Calculated properties

At the RPBE level, ordered Sc$_{0.5}$Al$_{0.5}$N (space group P$\bar{6}$m2) shows a directionally averaged hole effective mass (harmonic mean) of 0.377 m₀.
At the GGA-PBE level, GeSi$_{11}$ (space group P3m1) shows a directionally averaged hole effective mass (harmonic mean) of 0.244 m₀.
At the GGA-PBEsol level, YAl3Ga2N6 (space group P3m1) shows a directionally averaged hole effective mass (harmonic mean) of 0.549 m₀.
At the RPBE level, Sn$_{2}$PtS$_{6}$ (space group P$\bar{3}$m1) (remark: doubtful) shows a directionally averaged hole effective mass (harmonic mean) of 1.644 m₀.
At the r²SCAN level, Li7NbO6 (space group R3) (+1% biaxial strain in the (0001) plane) shows a directionally averaged hole effective mass (harmonic mean) of 1.251 m₀.
At the GGA-PBE level, an atomically thin sheet of AgP$_{2}$BiSe$_{6}$ (biaxial in-plane strain ε = -3%) shows a directionally averaged hole effective mass (harmonic mean) of 1.204 m₀, an E(ε) − E(0) of 12.26 meV/atom and an average in-plane stress (tensile positive) of -1.805 N/m.
According to WC, ordered Mg$_{0.75}$Zn$_{0.25}$O (space group Pm$\bar{3}$m) ([001]–[110] shear strain: +2.25%) (remark: doubtful) has a directionally averaged hole effective mass (harmonic mean) of 0.946 m₀.
According to GGA-PBEsol, Ruddlesden-Popper Sr2TiO4 (space group I4/mmm) (at 4 GPa) has a directionally averaged hole effective mass (harmonic mean) of 1.416 m₀.
According to GGA-PBE, AgPS$_{3}$ (space group C2/m) has a directionally averaged hole effective mass (harmonic mean) of 1.276 m₀.
According to GGA-PBEsol, corundum-type Lu$_{2}$S$_{3}$ (-1% [11$\bar{2}$0] uniaxial strain) has a directionally averaged hole effective mass (harmonic mean) of 0.493 m₀, an E(ε) − E(0) of 0.547 meV/atom and an axial stress under uniaxial loading (tensile positive) of -0.692 GPa.
According to GFN1-xTB (tight binding), brookite TiO2 (space group Pbca) (-0.5% biaxial strain in the (001) plane) has a directionally averaged hole effective mass (harmonic mean) of 2.468 m₀, an E(ε) − E(0) of 0.407 meV/atom and an average in-plane stress (tensile positive) of -1.374 GPa. As measured, unstrained TiO2 (anatase, I41/amd) has a hole mass of 0.8 m_e.
At the GGA-PBEsol level, B2Al2P3As (space group Amm2) shows a directionally averaged hole effective mass (harmonic mean) of 0.294 m₀, a Hill shear modulus of 70.55 GPa, an E$_{VRH}$ of 174.4 GPa, a Voigt-Reuss-Hill Poisson ratio ν$_{VRH}$ of 0.236 and a H$_{V}$ (empirical estimate) of 10.65 GPa.
At the GGA-PBEsol level, Cs$_{2}$PbSnBr$_{6}$ (space group P4/m) shows a directionally averaged hole effective mass (harmonic mean) of 0.128 m₀.
According to LDA, La3Ti2N3O4 (space group I-4m2) (at 8 GPa) has a directionally averaged hole effective mass (harmonic mean) of 0.536 m₀.
According to PBEsol+D3(BJ), Cd$_{2}$In$_{3}$GaO$_{8}$ (space group R$\bar{3}$m) (remark: doubtful) has a directionally averaged hole effective mass (harmonic mean) of 1.540 m₀.
According to revPBE, LiBaTiBiO$_{6}$ (space group F$\bar{4}$3m) (under 12 GPa) (remark: doubtful) has a directionally averaged hole effective mass (harmonic mean) of 1.309 m₀.